Computed values

r²SCAN run on AcMnAsO (P4/nmm) finished: magnetic moment per atom = 0.0 μ_B/atom
PBE run on Ag4Sn3Se5 (R-3m) finished: magnetic moment per atom = 0.0 μ_B/atom
r2SCAN+U run on FePtOsO6 (P312) finished: magnetic moment per atom = 0.2 μ_B/atom
r²SCAN run on LaAgBiSb (P4/nmm) finished: magnetic moment per atom = 0.0 μ_B/atom
r²SCAN run on TaMoC (P31m) finished: magnetic moment per atom = 0.0 μ_B/atom
r²SCAN run on K2SrSn4 (I4/mcm) finished: magnetic moment per atom = 0.0 μ_B/atom
r2SCAN+U run on KCrF3 (P4/mmm) finished: magnetic moment per atom = 0.0 μ_B/atom
r2SCAN+U run on LaFeO2 (R-3m) finished: magnetic moment per atom = 0.0 μ_B/atom
r²SCAN run on LaRe4As12 (Im-3) finished: magnetic moment per atom = 0.3 μ_B/atom
r2SCAN+rVV10 run on rhombohedral Al4C3 finished: magnetic moment per atom = 0.0 μ_B/atom
PBE run on CsYbI3 (Pnma) finished: magnetic moment per atom = 0.0 μ_B/atom
r2SCAN+U run on AgPdCrF6 (P4_2nm) finished: magnetic moment per atom = 0.0 μ_B/atom
r²SCAN run on CoTc2O8 (C2/c) finished: magnetic moment per atom = 0.0 μ_B/atom
PBE run on FeVMoO7 (Pm) finished: magnetic moment per atom = 0.0 μ_B/atom
r²SCAN run on LiAl(CN2)2 (C2/c) finished: magnetic moment per atom = 0.0 μ_B/atom
r2SCANh run on CsAgTeO3 (P1) finished: magnetic moment per atom = 0.0 μ_B/atom
r²SCAN run on ZnGaAlTe4 (I-4) finished: magnetic moment per atom = 0.0 μ_B/atom
r²SCAN run on ZrNb3O6 (R-3) finished: magnetic moment per atom = 0.0 μ_B/atom
PBE run on V2SnC MAX phase finished: magnetic moment per atom = 0.0 μ_B/atom
r2SCAN+rVV10 run on RbLuS2 (P63/mmc) finished: magnetic moment per atom = 0.0 μ_B/atom
r²SCAN run on Sr2InRuO6 (P2_1/c) finished: magnetic moment per atom = 0.0 μ_B/atom
r²SCAN run on Cs2ZrMo(CN)6 (Fm-3m) finished: magnetic moment per atom = 0.0 μ_B/atom
r²SCAN run on Ca3V2O8 (C2/m) finished: magnetic moment per atom = 0.0 μ_B/atom
r²SCAN run on Al(OH)F2 (C2/c) finished: magnetic moment per atom = 0.0 μ_B/atom
HSEsol run on K2SrMgSb2 (Pmc2_1) finished: magnetic moment per atom = 0.0 μ_B/atom
r²SCAN run on MnCo4Ga (Cmmm) finished: magnetic moment per atom = 1.7 μ_B/atom
r2SCAN+U run on Na2W4O13 (Fmm2) finished: magnetic moment per atom = 0.0 μ_B/atom
r2SCAN+U run on Cr2TaO6 (P21) finished: magnetic moment per atom = 0.6 μ_B/atom
r2SCAN+rVV10 run on LiOH·H2O (Cm) finished: magnetic moment per atom = 0.0 μ_B/atom
r²SCAN run on antifluorite K2ReBr6 (Fm-3m) finished: magnetic moment per atom = 0.0 μ_B/atom
r²SCAN run on beta-K2CO3 finished: magnetic moment per atom = 0.0 μ_B/atom
r2SCAN+U run on FeAsO4 (Imma) finished: magnetic moment per atom = 0.0 μ_B/atom